{"compound": "(111) L12 Ni3Ge surface", "system": "8.1-Å-thick slab", "method": "DFT-LDA", "remark": "doubtful: it includes the strain energy of another functional's geometry", "surface energy [J/m²]": 2.13}
{"compound": "Ti2CSb", "space_group": "R-3m, #166", "system": "C-site B (BC), substituted fraction x = 1/7", "method": "vdW-DF2", "remark": "doubtful: it includes the strain energy of another functional's geometry", "substitution energy [eV]": 0.78}
{"compound": "MgBePb2P4", "space_group": "I-4, #82", "method": "r²SCAN", "shear modulus (Hill average) [GPa]": 33.65, "Young's modulus (Hill average) [GPa]": 85.47, "elastic constant C11 [GPa]": 88.14, "elastic constant C12 [GPa]": 48.03, "elastic constant C13 [GPa]": 46.45, "elastic constant C33 [GPa]": 99.56}
{"compound": "ScTe4", "space_group": "P4/mcc", "system": "(100) surface, 12.6 Å film", "method": "HISS+SOC", "electron affinity [eV]": 4.68}
{"compound": "TiBr2", "space_group": "C2/m", "method": "r²SCAN+D3(BJ)", "mean spacing of the layers [Å]": 6.686}
{"compound": "Mo6Cr7", "space_group": "R-3m, #166", "method": "HISS", "density of states within about 0.4 eV of the Fermi level [states/eV per atom]": 0.679}
{"compound": "FeGa", "space_group": "R-3m, #166", "system": "Ga-site Si (SiGa) (site 1 of 3), substituted fraction x = 1/13", "method": "r²SCAN", "substitution energy [eV]": -0.65}
{"compound": "CaB2SiO6", "space_group": "R-3, #148", "system": "O-site S (SO), 16.7% S doping", "method": "GW (G0W0@HSE06)", "calculated widest gap near the Fermi level [eV]": 6.763, "calculated gap between filled and empty levels [eV]": 6.763}
{"compound": "Al3InGa6P10", "space_group": "P1, #1", "method": "HSE", "remark": "doubtful", "electron effective mass [electron masses]": 0.36}
{"compound": "InGa2AlO6", "space_group": "R-3", "system": "(11-20) surface, 10.3 Å film", "method": "PBEsol+D3", "calculated band gap [eV]": 2.24}
{"compound": "TiTaNb", "space_group": "P3m1, #156", "system": "neutral antisite Ta on the Nb sublattice (TaNb), simulation box of 27 atoms", "method": "BEEF-vdW", "density of states within about 0.4 eV of the Fermi level [states/eV per atom]": 1.478}
{"compound": "(100) Mg2Cd3Se2Te3 surface", "space_group": "Imm2, #44", "system": "8.9-Å-thick slab", "method": "GGA-PBEsol", "remark": "doubtful: the cells may differ in a second way, such as a distortion that only some of them made, so their differences needn't come from the stated change", "calculated band gap [eV]": 1.58}